Simulation summary

When tetragonal RbKBa₂P₂ in P-4m2, tetragonal ((2+2) SL) is calculated with DD-RSH-CAM, the theoretical band gap is 2.01 eV. We ran hybrid DFT (HSE06) on orthorhombic RbKCu₂C₄ in Pmmm, orthorhombic ((2+2) SL) and found that its theoretical band gap is 3.24 eV. We ran evGW@r2SCAN on orthorhombic Ag₂SiSTe₂ in Cmc2₁, orthorhombic and found that its theoretical band gap is 1.60 eV. We ran r2SCAN-L on trigonal HfTiNi₃CuGa₂ in P3m1, trigonal ((1+1) SL) and found that its theoretical band gap is 0.00 eV. We ran hybrid DFT (HSE06) on SrMgNi2Si2 in P-3m1 and found that its theoretical band gap is 0.00 eV. When monoclinic AuIn₂Sn₂Sb in P2/m, monoclinic ((1+1) SL) is calculated with hybrid DFT (HSE06), the theoretical band gap is 0.00 eV. When trigonal TaPtSe₄ in P-3m1, trigonal ((1+1) SL) is calculated with MS2, the theoretical band gap is 0.00 eV. When trigonal Zr₆CN₂ in P-31m, trigonal is calculated with DFT (r2SCAN), the theoretical band gap is 0.00 eV. We ran DFT-PBEsol on cubic Sr₂FeRuO₆ in Fm-3m, cubic and found that its theoretical band gap is 0.00 eV. When rhombohedral Nb₂Mo₂C₃ in R-3m, rhombohedral ((2+2) SL) is calculated with hybrid DFT (HSE06), the theoretical band gap is 0.00 eV. When hexagonal PbMgSeTe in P6₃mc, hexagonal is calculated with SG4, the theoretical band gap is 1.07 eV. We ran HISS on a free-standing 2D crystal of NiO₂ and found that its theoretical band gap is 3.78 eV. When BaSrCaIn2Sb4 in P21/m (2 + 2 superlattice) is calculated with DFT (r2SCAN), the theoretical band gap is 0.00 eV. We ran MGGAC on HfVSe4 in P-3m1 (2 + 2 superlattice) and found that its theoretical band gap is 0.00 eV. When tetragonal LaRh₂Si₂N in I4/mmm, tetragonal is calculated with SCAN, the theoretical band gap is 0.00 eV. We ran SOGGA11 on Lu2SbBi in R-3m and found that its theoretical band gap is 0.00 eV.